Computed values

Within r2SCAN, a strontium–silicon defect pair (Sr_La–Si_La) in hexagonal La2O3 (charge -2) (remark: such values missed their lab check, which had only other elements) is found to have an initial-state La 3d binding-energy shift from the perfect crystal (one atom 2.9 Å from the defect's centre) of -0.03 eV, an initial-state La 3d binding-energy shift from the perfect crystal (one atom 3.1 Å from the defect's centre) of -0.23 eV, an initial-state La 3d binding-energy shift from the perfect crystal (one atom 3.8 Å from the defect's centre) of -0.36 eV, an initial-state La 3d binding-energy shift from the perfect crystal (one atom 4.5 Å from the defect's centre) of -0.52 eV, an initial-state La 3d binding-energy shift from the perfect crystal (one atom 4.8 Å from the defect's centre) of -0.07 eV and an initial-state La 3d binding-energy shift from the perfect crystal (one atom 4.9 Å from the defect's centre) of -0.20 eV.